Computed values

formula & space group & system & method & result \\
\hline
BiRhF$_6$ & R$\bar{3}$, no. 148 & $\mathrm{Pt_{Rh}}$ center, 1-in-4 replacement & PBEsol & substitution energy 2.0 eV \\
NbFe$_2$Te$_3$ & P2$_1$/m, no. 11 & - & HSE06 & net magnetization 0.8 Bohr magnetons per atom \\